HSE06 on r2SCAN+rVV10 geometries predicts that polar orthorhombic ZrO2 (space group 29) with cation-site Ca at 3.12% and compensating O vacancies on 1.56% of the O sublattice (polar-phase (111) in-plane lattice, ε_∥ = 0%, this phase in its lowest-energy epitaxial orientation, single quasirandom Zr31CaO63 supercell) (remark: not checked against measurements) has a theoretical band gap (counting any defect levels) of 5.0 eV.